Simulation summary

According to r²SCAN, TaAl3 (I4/mmm) (D022 structure, in shear on (001) along [110], other stresses relaxed) has a separation of the tantalum–aluminum neighbours most extended by the load when sheared to 17.5% strain of 3.106 Å.